Q: What does HISS give for In$_{3}$Ag$_{2}$(100) surface in C2/m, monoclinic (film 9.0 angstroms in thickness) (remark: doubtful: it includes the strain energy of another functional's geometry)?
A: The surface formation energy is 0.4 J/m2.